Relaxed structures from a DFT study of these cases:
- MoCl5 adsorbed on a full inhibitor layer of (dimethylamino)dimethyl(octyl)silane (bound by SiMe2(nOct)(NMe2) → SiC12H28N* + ½ H2; 2.6 per nm²) on bare Mo(110)
- the reaction MoCl5 → MoCl4* + Cl* at a full inhibitor layer of (dimethylamino)dimethyl(octyl)silane (bound by SiMe2(nOct)(NMe2) → SiC12H28N* + ½ H2; 2.6 per nm²) on bare Mo(110)
- the reaction [C12H28NSi]* + MoCl5 → Cl* + [C12H28NSi]MoCl4* at a full inhibitor layer of (dimethylamino)dimethyl(octyl)silane (bound by SiMe2(nOct)(NMe2) → SiC12H28N* + ½ H2; 2.6 per nm²) on bare Mo(110)
- MoCl5 adsorbed on a full inhibitor layer of (dimethylamino)dimethyl(octyl)silane (bound by SiMe2(nOct)(NMe2) → SiC12H28N* + ½ H2; 2.6 per nm²), less one molecule per cell, on bare Mo(110)

They can include metastable forms and reference structures, such as a clean host or a free molecule. Learned potentials proposed many of the starting structures, and made any amorphous part.

A slab (C48H112Mo88N4Si4), relaxed in r2SCAN+rVV10 with the first 44 atoms held:
256
Lattice="12.9631 0 0 -6.1003 11.8623 0 0 0 32.5" pbc="T T F"
Mo 6.482 0 6
Mo 9.15 0.539 6
Mo 11.819 1.078 6
Mo 1.525 1.618 6
Mo 4.194 2.157 6
Mo 6.863 2.696 6
Mo 9.532 3.235 6
Mo -0.762 3.774 6
Mo 1.906 4.314 6
Mo 4.575 4.853 6
Mo 7.244 5.392 6
Mo -3.05 5.931 6
Mo -0.381 6.47 6
Mo 2.288 7.01 6
Mo 4.957 7.549 6
Mo 7.625 8.088 6
Mo -2.669 8.627 6
Mo 0 9.166 6
Mo 2.669 9.706 6
Mo 5.338 10.245 6
Mo -4.957 10.784 6
Mo -2.288 11.323 6
Mo 0 0 8.223
Mo 2.669 0.539 8.223
Mo 5.338 1.078 8.223
Mo 8.007 1.618 8.223
Mo 10.676 2.157 8.223
Mo 0.381 2.696 8.223
Mo 3.05 3.235 8.223
Mo 5.719 3.774 8.223
Mo 8.388 4.314 8.223
Mo -1.906 4.853 8.223
Mo 0.763 5.392 8.223
Mo 3.431 5.931 8.223
Mo 6.1 6.47 8.223
Mo 8.769 7.01 8.223
Mo -1.525 7.549 8.223
Mo 1.144 8.088 8.223
Mo 3.813 8.627 8.223
Mo 6.482 9.166 8.223
Mo -3.813 9.706 8.223
Mo -1.144 10.245 8.223
Mo 1.525 10.784 8.223
Mo 4.194 11.323 8.223
Mo 9.519 3.253 10.43
Mo 4.583 4.831 10.435
Mo 7.598 8.109 10.427
Mo -0.015 9.176 10.434
Mo -4.933 10.766 10.428
Mo 6.476 0.01 10.477
Mo 9.153 0.542 10.463
Mo 11.811 1.06 10.462
Mo 1.519 1.595 10.476
Mo 4.187 2.174 10.453
Mo 6.873 2.7 10.482
Mo -0.749 3.764 10.455
Mo 1.901 4.317 10.479
Mo 7.243 5.409 10.471
Mo 9.898 5.925 10.467
Mo -0.389 6.461 10.465
Mo 2.276 6.99 10.452
Mo 4.951 7.532 10.452
Mo -2.663 8.608 10.454
Mo 2.692 9.714 10.456
Mo 5.343 10.268 10.475
Mo -2.277 11.344 10.469
Mo 1.109 8.024 12.537
Mo 2.675 0.512 12.582
Mo 8.061 1.664 12.603
Mo 10.652 2.122 12.572
Mo 0.411 2.694 12.601
Mo 3.085 3.227 12.596
Mo 5.697 3.765 12.577
Mo -1.929 4.88 12.585
Mo 3.398 5.98 12.606
Mo 6.107 6.483 12.55
Mo 8.834 7.01 12.608
Mo 3.857 8.651 12.568
Mo 6.509 9.194 12.565
Mo -3.826 9.721 12.574
Mo -1.173 10.181 12.598
Mo 1.554 10.847 12.605
Mo 12.905 0.046 12.651
Mo 5.39 0.999 12.705
Mo 8.315 4.309 12.727
Mo -1.501 7.581 12.665
Mo 0.769 5.259 12.755
Mo 4.155 11.218 12.808
C 2.684 7.543 14.23
C 12.148 1.545 14.355
H 11.252 2.284 14.426
C -2.655 6.453 14.401
H 1.715 8.188 14.358
C -0.157 11.273 14.39
H -0.597 10.206 14.507
H -2.137 5.443 14.563
H 3.419 8.29 14.627
H 0.942 11.061 14.596
H -0.005 2.216 14.737
H -1.921 7.184 14.835
H 3.226 3.937 14.914
H 1.767 2.933 15.08
H 6.216 3.83 15.115
N 8.146 4.684 15.122
H 6.239 5.603 15.084
H 6.984 7.688 15.107
H 6.433 9.883 15.146
N 1.427 5.027 15.216
H 4.999 8.865 15.166
N 4.622 10.958 15.29
H 8.295 2.602 15.374
C 2.264 3.835 15.447
H 2.984 0.443 15.463
C 6.729 4.723 15.501
H -2.918 10.562 15.523
H 9.809 3.475 15.571
H -0.385 4.014 15.572
C 5.439 9.768 15.591
H 2.798 9.943 15.601
Si 8.951 6.226 15.655
Si 2.328 6.506 15.714
Si 11.69 0.518 15.838
C 8.742 3.515 15.784
H 2.709 11.684 15.814
H -0.436 5.748 15.88
C 7.714 7.599 15.911
H 8.26 8.549 15.944
H 5.319 2.297 15.985
C 0.18 4.859 15.975
C 3.333 10.81 15.992
C -2.654 11.493 16.036
H 4.428 5.317 16.143
Si -0.812 11.725 16.104
H -5.122 11.425 16.161
H 0.331 7.871 16.267
H 2.486 3.694 16.515
H 6.606 4.732 16.597
H 4.505 6.977 16.636
C 5.69 1.581 16.723
C 3.871 6.082 16.682
H 5.559 9.621 16.675
C 0.26 0.062 16.812
H 9.601 1.564 16.825
H 6.775 1.729 16.761
C 1.206 7.513 16.817
H 8.578 3.54 16.871
H 7.198 7.465 16.87
H 0.371 2.24 16.99
H 0.377 4.676 17.039
H -3.088 11.48 17.038
H 1.905 1.448 17.116
C 10.632 1.393 17.122
H 1.753 8.401 17.148
H 3.475 10.674 17.073
H -2.022 4.44 17.161
H -1.818 9.231 17.159
C 0.858 1.352 17.411
H 11.066 2.354 17.405
N -0.254 10.63 17.357
C 9.46 5.992 17.474
H 6.879 11.218 17.614
H 0.861 6.984 17.709
C -2.295 5.169 17.926
H 8.544 5.577 17.927
H -3.443 7.007 17.888
C -1.149 9.638 17.921
H 1.429 11.774 17.89
H 10.612 0.773 18.024
H 4.07 2.271 17.977
H -1.428 5.831 18.028
C 5.07 1.84 18.108
C 3.651 5.655 18.149
H 4.153 8.422 18.237
H 3.932 4.604 18.259
H -0.578 8.802 18.338
C 0.803 10.971 18.282
H 2.591 5.705 18.427
H 6.065 3.715 18.495
H 1.456 10.108 18.477
H 4.906 0.896 18.644
H -1.772 10.05 18.736
C 0.774 1.472 18.929
H 0.49 3.586 18.879
H 5.511 6.436 18.902
C 5.898 2.756 19.004
H 2.165 3.11 19.01
H 6.893 2.314 19.15
H 9.6 3.744 19.135
C 10.459 4.421 19.24
C 4.442 6.489 19.153
C 4.016 7.95 19.218
H 5.008 10.591 19.197
H -0.245 1.247 19.269
H 0.413 11.302 19.26
H 1.428 0.726 19.396
C 1.159 2.873 19.379
H -1.637 3.775 19.427
H 2.94 8.007 19.432
C 4.562 10.251 20.142
H 3.486 10.451 20.06
H 4.238 3.428 20.184
H 4.338 6.049 20.152
H 5.856 8.528 20.159
C 4.787 8.747 20.263
C 5.242 3.016 20.354
H 9.308 5.866 20.364
C -2.715 5.31 20.458
H -1.917 6.063 20.505
H 6.331 4.846 20.643
H 0.425 5.161 20.646
H 7.191 10.918 20.601
H 2.166 5.001 20.73
H 5.089 2.064 20.877
C 1.101 3.139 20.876
H 11.078 0.273 21.085
C 6.018 3.983 21.243
C 1.231 4.629 21.17
H 0.15 2.767 21.28
H 4.502 8.406 21.267
C 5.141 11.072 21.292
H 1.893 2.583 21.391
C 6.626 10.821 21.53
H 6.942 3.51 21.597
H 9.478 3.714 21.662
C 10.237 4.5 21.748
H -1.764 3.98 21.85
H 6.806 9.818 21.923
H 4.226 4.832 22.065
H 4.582 10.852 22.209
H -5.924 11.535 22.246
C 5.2 4.478 22.43
H 2.158 6.93 22.384
H 0.398 7.002 22.371
H 6.108 6.419 22.518
C 1.193 5.006 22.643
C 1.255 6.515 22.843
H 8.973 5.761 22.939
C 9.981 5.333 22.996
H -2.289 6.183 23.006
H 4.978 3.641 23.105
H 0.278 4.61 23.097
H 2.028 4.525 23.166
C 5.864 5.604 23.211
H 6.819 5.254 23.615
H 9.505 2.569 23.664
H 4.049 6.531 23.95
H 1.259 6.79 23.899
H 8.188 3.586 24.243
C 10.133 4.555 24.303
C 4.99 6.134 24.339
C 9.237 3.325 24.404
H -1.784 4.246 24.415
H 5.486 6.933 24.892
H 4.741 5.341 25.049
H 9.925 5.227 25.141
H 9.316 2.862 25.389

A slab (C36Cl5H84Mo89N3Si3), relaxed in r2SCAN+rVV10 with the first 44 atoms held:
220
Lattice="12.9631 0 0 -6.1003 11.8623 0 0 0 30" pbc="T T F"
Mo 6.482 0 6
Mo 9.15 0.539 6
Mo 11.819 1.078 6
Mo 1.525 1.618 6
Mo 4.194 2.157 6
Mo 6.863 2.696 6
Mo 9.532 3.235 6
Mo -0.762 3.774 6
Mo 1.906 4.314 6
Mo 4.575 4.853 6
Mo 7.244 5.392 6
Mo -3.05 5.931 6
Mo -0.381 6.47 6
Mo 2.288 7.01 6
Mo 4.957 7.549 6
Mo 7.625 8.088 6
Mo -2.669 8.627 6
Mo 0 9.166 6
Mo 2.669 9.706 6
Mo 5.338 10.245 6
Mo -4.957 10.784 6
Mo -2.288 11.323 6
Mo 0 0 8.223
Mo 2.669 0.539 8.223
Mo 5.338 1.078 8.223
Mo 8.007 1.618 8.223
Mo 10.676 2.157 8.223
Mo 0.381 2.696 8.223
Mo 3.05 3.235 8.223
Mo 5.719 3.774 8.223
Mo 8.388 4.314 8.223
Mo -1.906 4.853 8.223
Mo 0.763 5.392 8.223
Mo 3.431 5.931 8.223
Mo 6.1 6.47 8.223
Mo 8.769 7.01 8.223
Mo -1.525 7.549 8.223
Mo 1.144 8.088 8.223
Mo 3.813 8.627 8.223
Mo 6.482 9.166 8.223
Mo -3.813 9.706 8.223
Mo -1.144 10.245 8.223
Mo 1.525 10.784 8.223
Mo 4.194 11.323 8.223
Mo 1.503 1.635 10.449
Mo 6.875 2.688 10.443
Mo 9.515 3.238 10.411
Mo 4.584 4.815 10.447
Mo 7.617 8.085 10.445
Mo -2.653 8.618 10.445
Mo -0.01 9.176 10.412
Mo -4.958 10.79 10.429
Mo 9.158 0.543 10.465
Mo 11.797 1.069 10.465
Mo 4.196 2.173 10.496
Mo -0.76 3.789 10.484
Mo 1.914 4.321 10.464
Mo 7.229 5.401 10.469
Mo -3.05 5.943 10.479
Mo -0.365 6.475 10.455
Mo 2.269 6.997 10.458
Mo 4.944 7.54 10.464
Mo 2.68 9.706 10.484
Mo 5.345 10.247 10.486
Mo -2.291 11.329 10.462
Mo 0.378 11.86 10.467
Mo -3.808 9.697 12.549
Mo 12.906 0.014 12.603
Mo 2.621 0.547 12.616
Mo 5.472 1.138 12.594
Mo 8.069 1.649 12.589
Mo 10.701 2.1 12.622
Mo 0.38 2.761 12.567
Mo 8.393 4.275 12.554
Mo -1.857 4.864 12.555
Mo 3.358 5.894 12.566
Mo 6.079 6.483 12.554
Mo -1.49 7.618 12.6
Mo 1.155 8.045 12.598
Mo 3.839 8.658 12.617
Mo 6.437 9.138 12.608
Mo 1.577 10.793 12.572
Mo 3.081 3.242 12.658
Mo 8.769 6.927 12.71
Mo -1.171 10.251 12.656
Mo 5.742 3.765 12.782
Mo 0.677 5.359 12.793
Mo 4.094 11.277 12.81
C 2.682 7.469 14.286
C -0.759 1.628 14.356
H 0.047 0.85 14.501
H 8.856 4.302 14.507
C 8.67 5.426 14.534
H 3.232 6.466 14.465
Mo -2.872 10.872 14.637
H -0.212 2.533 14.717
Cl -2.934 8.245 14.684
H 3.442 8.181 14.695
Cl 7.556 10.278 14.661
Cl -0.481 11.503 14.743
Cl 2.923 1.526 14.914
H 5.697 7.329 14.904
H 9.595 5.737 15.031
H 8.347 0.784 15.217
N 0.696 5.601 15.241
H 7.617 2.629 15.309
N 6.144 4.138 15.305
H -1.162 4.598 15.336
H -0.368 8.826 15.31
H 2.058 10.887 15.289
N 4.053 11.536 15.329
H 2.467 4.475 15.438
H -1.267 6.369 15.43
H 1.002 3.535 15.542
H 5.968 2.058 15.589
H 4.378 5.232 15.62
C -0.689 5.501 15.741
Si 7.269 5.499 15.743
Si 1.479 7.176 15.697
C 2.634 11.736 15.671
Si 11.165 1.107 15.822
C 6.677 2.855 15.809
H 9.579 3.046 15.762
C 1.456 4.478 15.829
C 6.281 7.077 15.805
H 3.729 9.525 15.822
H 5.436 9.97 15.79
H 4.231 3.484 15.886
C 4.873 4.353 16.021
H 6.976 7.907 15.957
C 0.25 8.491 16.138
C 4.444 10.309 16.065
C 10.129 2.491 16.517
H 0.802 9.36 16.513
H 0.999 1.759 16.724
H 5.589 7.056 16.655
H -0.714 5.433 16.839
H 2.479 11.784 16.76
H 6.838 2.884 16.894
H 1.477 4.526 16.924
H -0.409 8.165 16.947
H 10.801 3.193 17.02
H -3.097 6.169 17.043
H 5.035 4.485 17.102
H 3.241 6.158 17.148
Cl -2.992 10.605 17.075
H 6.677 11.508 17.065
H 4.405 10.466 17.151
C 12.259 0.589 17.264
H 9.426 2.127 17.27
C 2.504 6.958 17.264
H 3.092 7.881 17.33
C 7.945 5.289 17.496
H 8.685 7.339 17.549
C 0.355 1.642 17.6
H 2.983 1.87 17.7
H 8.352 4.286 17.658
H -0.102 2.623 17.781
C 9.049 6.324 17.755
H 11.613 0.409 18.136
H 5.221 1.515 18.232
H 7.138 5.42 18.229
H 0.991 5.953 18.448
H -1.526 7.312 18.548
H 7.691 1.163 18.632
C 1.729 6.756 18.572
H 4.558 8.324 18.628
H 1.45 0.184 18.711
C 2.598 1.976 18.722
C 1.254 1.257 18.774
H 1.145 7.655 18.796
H 6.725 9.704 18.756
H 2.473 3.054 18.899
H -2.775 8.374 19.137
C 9.644 6.301 19.159
H 7.437 8.164 19.181
C 5.059 1.813 19.277
H 5.157 2.908 19.304
H 5.264 6.88 19.321
C -2.29 7.411 19.331
H 10.099 5.319 19.35
H 3.216 5.536 19.548
H 3.585 0.308 19.627
C 4.768 7.826 19.58
C 6.993 9.07 19.61
H 0.744 1.436 19.728
C 3.646 1.402 19.668
C 7.547 1.521 19.657
H 7.714 2.602 19.653
C 2.591 6.407 19.788
H 8.847 6.419 19.904
H -4.073 10.09 19.887
H -0.183 8.927 20.008
H 6.006 0.096 20.137
C 6.143 1.183 20.14
H 8.318 1.066 20.282
C 3.476 7.528 20.34
H 2.882 8.447 20.426
C 5.735 8.69 20.381
C -4.938 9.78 20.475
H 1.917 6.082 20.588
H 3.437 1.692 20.705
C -1.599 7.448 20.687
H 5.222 9.602 20.712
H -0.939 6.576 20.787
C -0.795 8.727 20.898
H -5.363 10.674 20.939
H -1.487 9.576 20.975
H 6.02 1.503 21.181
H 6.019 8.154 21.296
H -4.587 9.125 21.277
H 3.753 7.26 21.366
H -2.345 7.356 21.486
H 1.479 10.232 21.469
H 0.811 7.857 22.027
C 0.104 8.689 22.127
C 0.867 9.988 22.342
H 0.181 10.824 22.499
H -0.503 8.466 23.012
H 1.53 9.93 23.207

A slab (C36Cl5H84Mo89N3Si3), relaxed in r2SCAN+rVV10 with the first 44 atoms held:
220
Lattice="12.9631 0 0 -6.1003 11.8623 0 0 0 30" pbc="T T F"
Mo 6.482 0 6
Mo 9.15 0.539 6
Mo 11.819 1.078 6
Mo 1.525 1.618 6
Mo 4.194 2.157 6
Mo 6.863 2.696 6
Mo 9.532 3.235 6
Mo -0.762 3.774 6
Mo 1.906 4.314 6
Mo 4.575 4.853 6
Mo 7.244 5.392 6
Mo -3.05 5.931 6
Mo -0.381 6.47 6
Mo 2.288 7.01 6
Mo 4.957 7.549 6
Mo 7.625 8.088 6
Mo -2.669 8.627 6
Mo 0 9.166 6
Mo 2.669 9.706 6
Mo 5.338 10.245 6
Mo -4.957 10.784 6
Mo -2.288 11.323 6
Mo 0 0 8.223
Mo 2.669 0.539 8.223
Mo 5.338 1.078 8.223
Mo 8.007 1.618 8.223
Mo 10.676 2.157 8.223
Mo 0.381 2.696 8.223
Mo 3.05 3.235 8.223
Mo 5.719 3.774 8.223
Mo 8.388 4.314 8.223
Mo -1.906 4.853 8.223
Mo 0.763 5.392 8.223
Mo 3.431 5.931 8.223
Mo 6.1 6.47 8.223
Mo 8.769 7.01 8.223
Mo -1.525 7.549 8.223
Mo 1.144 8.088 8.223
Mo 3.813 8.627 8.223
Mo 6.482 9.166 8.223
Mo -3.813 9.706 8.223
Mo -1.144 10.245 8.223
Mo 1.525 10.784 8.223
Mo 4.194 11.323 8.223
Mo 1.503 1.633 10.449
Mo 6.875 2.688 10.441
Mo 9.516 3.238 10.411
Mo 4.584 4.815 10.447
Mo 7.616 8.084 10.445
Mo -2.652 8.619 10.445
Mo -0.01 9.176 10.411
Mo -4.958 10.788 10.429
Mo 9.159 0.543 10.465
Mo 11.798 1.068 10.467
Mo 4.196 2.174 10.496
Mo -0.76 3.789 10.484
Mo 1.913 4.322 10.464
Mo 7.23 5.4 10.468
Mo -3.051 5.942 10.479
Mo -0.366 6.476 10.454
Mo 2.27 6.997 10.458
Mo 4.944 7.54 10.464
Mo 2.681 9.707 10.485
Mo 5.345 10.247 10.485
Mo -2.29 11.329 10.462
Mo 0.378 11.86 10.466
Mo 12.902 0.012 12.601
Mo 2.621 0.548 12.615
Mo 5.47 1.138 12.594
Mo 8.069 1.65 12.587
Mo 10.7 2.098 12.623
Mo 0.38 2.762 12.567
Mo 8.394 4.274 12.552
Mo -1.855 4.864 12.556
Mo 3.357 5.894 12.566
Mo 6.079 6.484 12.555
Mo -1.49 7.619 12.6
Mo 1.155 8.046 12.596
Mo 3.84 8.658 12.618
Mo 6.436 9.141 12.608
Mo -3.811 9.697 12.552
Mo 1.58 10.793 12.572
Mo 3.083 3.243 12.658
Mo 8.771 6.928 12.708
Mo -1.17 10.251 12.655
Mo 5.74 3.765 12.78
Mo 0.674 5.358 12.792
Mo 4.093 11.275 12.818
C 2.678 7.468 14.288
C -0.759 1.621 14.355
H 0.052 0.848 14.498
H 8.861 4.299 14.504
C 8.677 5.423 14.531
H 3.234 6.47 14.468
Mo -2.867 10.871 14.639
H -0.214 2.53 14.712
Cl -2.928 8.248 14.683
H 3.434 8.188 14.694
Cl 7.56 10.281 14.665
Cl -0.476 11.504 14.738
Cl 2.922 1.523 14.912
H 5.672 7.303 14.873
H 9.599 5.729 15.037
H 8.348 0.764 15.226
N 0.692 5.6 15.238
H 7.61 2.616 15.285
N 6.143 4.132 15.297
H -1.158 4.585 15.336
H -0.358 8.838 15.285
H 2.067 10.867 15.313
N 4.06 11.527 15.344
H 2.472 4.486 15.417
H -1.275 6.354 15.432
H 1.014 3.535 15.524
H 5.965 2.055 15.611
H 4.378 5.227 15.619
H 9.568 3.023 15.744
C -0.691 5.491 15.743
Si 7.265 5.496 15.728
Si 1.47 7.176 15.696
C 2.639 11.722 15.688
Si 11.17 1.102 15.827
C 6.682 2.852 15.804
C 1.464 4.479 15.815
C 6.27 7.07 15.771
H 3.757 9.51 15.834
H 5.457 9.98 15.82
H 4.231 3.479 15.883
H 6.962 7.906 15.9
C 4.874 4.347 16.017
C 0.24 8.493 16.123
C 4.458 10.305 16.084
C 10.127 2.487 16.507
H 0.787 9.356 16.518
H 5.587 7.058 16.627
H 1.005 1.762 16.703
H -0.714 5.422 16.841
H 2.486 11.778 16.777
H 6.869 2.896 16.885
H 1.491 4.519 16.909
H -0.439 8.164 16.914
H 10.793 3.204 16.995
H -3.247 6.434 16.998
H 5.039 4.478 17.098
Cl -2.984 10.625 17.082
H 6.684 11.519 17.096
H 3.245 6.193 17.165
H 4.405 10.462 17.17
C 12.267 0.605 17.275
H 9.431 2.128 17.269
C 2.475 6.962 17.278
H 3.022 7.908 17.378
C 7.938 5.296 17.481
C 0.362 1.668 17.582
H 8.435 4.329 17.605
H 2.987 2.015 17.726
H -0.099 2.653 17.735
H 8.453 7.397 17.704
C 8.942 6.419 17.774
H 11.623 0.446 18.152
H 7.124 5.324 18.218
H 5.247 1.935 18.382
H 1.022 5.84 18.437
H -1.679 7.553 18.475
C 1.68 6.708 18.565
H 4.711 8.016 18.598
H 1.503 0.259 18.705
C 2.572 2.1 18.738
H 6.895 9.455 18.726
C 1.261 1.323 18.765
H 1.013 7.556 18.757
H 7.715 1.778 18.894
H 2.395 3.171 18.914
C 9.649 6.326 19.123
H -2.754 5.382 19.181
H -2.961 8.438 19.244
C -2.379 7.513 19.319
C 5.005 2.134 19.434
H 4.999 3.228 19.546
H 3.659 0.481 19.611
H 3.206 5.615 19.628
H 0.73 1.48 19.711
C 3.617 1.572 19.712
C 4.766 7.806 19.672
H 7.463 8.093 19.669
C 2.54 6.47 19.807
H 5.29 6.846 19.765
C 6.98 9.073 19.752
C 7.487 2.031 19.935
H 8.91 6.292 19.933
H -0.219 9.027 19.919
H 7.56 3.119 20.029
H 2.8 8.595 20.09
H -4.15 10.196 20.088
H 6.059 0.444 20.218
C 6.097 1.535 20.309
C 3.367 7.673 20.274
H 5.05 9.846 20.309
C 5.591 8.891 20.351
H 8.264 1.588 20.562
H 1.87 6.165 20.618
H -0.893 6.662 20.629
C -1.587 7.513 20.618
C -5.106 10.002 20.579
H 3.322 1.784 20.748
H -5.596 10.967 20.734
C -0.808 8.809 20.82
H -1.515 9.642 20.915
H 5.892 1.76 21.361
H 3.485 7.615 21.362
H 5.687 8.649 21.417
H 1.461 10.344 21.352
H -2.265 7.364 21.467
H -4.904 9.571 21.563
H 0.834 7.963 21.914
C 0.117 8.783 22.03
C 0.866 10.093 22.234
H 0.171 10.918 22.405
H -0.468 8.549 22.927
H 1.544 10.043 23.088

A slab (C36Cl5H84Mo89N3Si3), relaxed in r2SCAN+rVV10 with the first 44 atoms held:
220
Lattice="12.9631 0 0 -6.1003 11.8623 0 0 0 30" pbc="T T F"
Mo 6.482 0 6
Mo 9.15 0.539 6
Mo 11.819 1.078 6
Mo 1.525 1.618 6
Mo 4.194 2.157 6
Mo 6.863 2.696 6
Mo 9.532 3.235 6
Mo -0.762 3.774 6
Mo 1.906 4.314 6
Mo 4.575 4.853 6
Mo 7.244 5.392 6
Mo -3.05 5.931 6
Mo -0.381 6.47 6
Mo 2.288 7.01 6
Mo 4.957 7.549 6
Mo 7.625 8.088 6
Mo -2.669 8.627 6
Mo 0 9.166 6
Mo 2.669 9.706 6
Mo 5.338 10.245 6
Mo -4.957 10.784 6
Mo -2.288 11.323 6
Mo 0 0 8.223
Mo 2.669 0.539 8.223
Mo 5.338 1.078 8.223
Mo 8.007 1.618 8.223
Mo 10.676 2.157 8.223
Mo 0.381 2.696 8.223
Mo 3.05 3.235 8.223
Mo 5.719 3.774 8.223
Mo 8.388 4.314 8.223
Mo -1.906 4.853 8.223
Mo 0.763 5.392 8.223
Mo 3.431 5.931 8.223
Mo 6.1 6.47 8.223
Mo 8.769 7.01 8.223
Mo -1.525 7.549 8.223
Mo 1.144 8.088 8.223
Mo 3.813 8.627 8.223
Mo 6.482 9.166 8.223
Mo -3.813 9.706 8.223
Mo -1.144 10.245 8.223
Mo 1.525 10.784 8.223
Mo 4.194 11.323 8.223
Mo 1.504 1.635 10.449
Mo 6.873 2.686 10.442
Mo 9.516 3.238 10.41
Mo 4.583 4.815 10.448
Mo 7.616 8.084 10.446
Mo -2.65 8.617 10.443
Mo -0.01 9.176 10.41
Mo -4.955 10.79 10.431
Mo 9.159 0.543 10.464
Mo 11.798 1.071 10.466
Mo 4.194 2.172 10.495
Mo -0.76 3.789 10.482
Mo 1.914 4.319 10.464
Mo 7.228 5.398 10.469
Mo -3.052 5.943 10.48
Mo -0.365 6.474 10.452
Mo 2.269 6.996 10.457
Mo 4.943 7.539 10.463
Mo 2.679 9.706 10.484
Mo 5.345 10.247 10.486
Mo -2.29 11.33 10.462
Mo 0.378 11.859 10.467
Mo -3.807 9.698 12.55
Mo 12.908 0.015 12.599
Mo 2.628 0.553 12.625
Mo 5.464 1.13 12.596
Mo 8.068 1.648 12.585
Mo 10.7 2.099 12.623
Mo 0.381 2.764 12.566
Mo 8.393 4.27 12.557
Mo -1.854 4.865 12.553
Mo 3.354 5.9 12.567
Mo 6.074 6.484 12.557
Mo -1.491 7.615 12.6
Mo 1.146 8.045 12.592
Mo 3.836 8.661 12.615
Mo 6.436 9.136 12.604
Mo 1.58 10.794 12.573
Mo 3.077 3.245 12.657
Mo 8.772 6.923 12.703
Mo -1.169 10.249 12.657
Mo 5.733 3.762 12.778
Mo 0.677 5.358 12.798
Mo 4.111 11.275 12.802
C -0.765 1.648 14.347
C 2.652 7.485 14.28
H 0.001 0.831 14.498
H 8.909 4.297 14.514
C 8.654 5.406 14.534
H 3.219 6.494 14.464
Cl 7.584 10.267 14.64
Mo -2.86 10.854 14.643
H -0.169 2.526 14.704
Cl -2.918 8.231 14.679
H 3.389 8.221 14.694
Cl -0.455 11.482 14.747
H 5.685 7.3 14.826
Cl 2.868 1.482 14.955
H 9.55 5.77 15.045
H 8.365 0.611 15.235
H 7.475 2.506 15.24
N 6.089 4.1 15.249
N 0.677 5.597 15.246
H -1.19 4.61 15.307
H 2.214 10.707 15.31
H -1.282 6.379 15.438
H -0.415 8.814 15.38
N 4.155 11.515 15.379
H 2.433 4.449 15.452
H 4.34 5.231 15.539
H 5.807 2.045 15.59
H 0.958 3.53 15.616
H 9.329 2.798 15.66
Si 7.223 5.448 15.704
C -0.712 5.502 15.735
C 6.251 7.039 15.738
Si 1.462 7.178 15.699
H 4.233 9.425 15.666
C 2.718 11.6 15.7
Si 11.174 1.154 15.839
C 6.57 2.801 15.767
H 4.165 3.489 15.84
C 1.428 4.481 15.857
H 6.951 7.863 15.897
C 4.819 4.352 15.958
C 4.644 10.328 16.116
H 5.725 10.252 16.092
C 0.236 8.48 16.182
C 10.001 2.464 16.445
H 0.793 9.352 16.542
H 5.538 7.035 16.57
H 6.765 2.846 16.844
H 10.568 3.331 16.79
H -0.744 5.411 16.831
H 2.549 11.637 16.785
H 0.317 0.374 16.916
H 1.467 4.572 16.949
H 4.984 4.503 17.036
H -0.388 8.141 17.013
H 9.829 5.983 17.077
H 3.236 6.131 17.097
Cl -2.999 10.567 17.086
C 2.524 6.949 17.238
H 4.324 10.366 17.166
C 12.334 0.788 17.286
H 9.407 2.102 17.289
H 3.14 7.854 17.276
H 8.688 7.246 17.428
C 7.848 5.235 17.476
H -0.115 2.892 17.556
H 2.202 1.316 17.66
H 8.212 4.222 17.669
C 8.985 6.233 17.728
H 11.906 0.008 17.926
H 4.642 1.19 17.882
H 7.149 0.747 18.086
C -0.364 2.019 18.171
H 7.032 5.415 18.188
H 2.338 2.954 18.284
H 0.925 6.093 18.431
H -1.613 7.181 18.517
C 2.152 1.911 18.576
C 1.786 6.76 18.573
H 11.675 2.278 18.696
H 4.884 2.675 18.801
H 7.341 8.3 18.838
H 4.359 8.382 18.786
H 6.427 9.788 18.82
C 4.649 1.605 18.898
H 1.356 7.715 18.894
H 5.211 6.863 18.977
H -2.819 8.335 19.015
C 7.126 1.101 19.121
H 7.413 2.158 19.116
C 0.76 1.802 19.187
C 9.507 6.294 19.158
H 3.195 5.313 19.325
C -2.382 7.366 19.279
H 9.904 5.312 19.45
C 3.261 1.438 19.503
C 4.747 7.687 19.537
C 6.891 9.056 19.492
H 0.641 0.811 19.642
H 3.1 0.377 19.725
H 7.886 0.553 19.683
C 5.735 0.912 19.709
C 2.638 6.18 19.708
H -4.246 10.21 19.664
H 8.683 6.512 19.85
H -0.259 8.837 19.815
H -0.599 11.705 19.755
H 0.665 2.529 20.001
C -4.985 9.735 20.311
C 3.607 7.143 20.394
C 5.815 8.405 20.352
H 3.207 1.97 20.462
H 1.961 5.786 20.474
C -1.698 7.465 20.635
H 5.715 1.278 20.742
C -0.838 8.719 20.741
H -1.077 6.575 20.801
H 3.04 7.985 20.81
H -1.492 9.599 20.787
H -4.464 9.011 20.945
H 6.281 7.696 21.047
H 5.339 9.172 20.978
H 7.555 10.5 20.967
H 1.566 10.079 21.062
H 4.044 6.624 21.255
H -2.447 7.465 21.436
H 0.756 7.831 21.869
C 0.116 8.72 21.926
C 0.983 9.971 21.982
H 0.369 10.869 22.084
H 1.682 9.944 22.819
H -0.455 8.621 22.856
